DFT results

half-Heusler TiPtGe (#216), platinum-site scandium (Sc_Pt), 1-in-8 replacement by MS0 (remark: doubtful: it includes the strain energy of another functional's geometry) → ΔE_sub 5.74 eV
chalcopyrite-type CuPN2, nitrogen-site chlorine (Cl_N), 1-in-16 replacement by PET-MAD-S 1.6 (machine-learned potential) → ΔE_sub 3.14 eV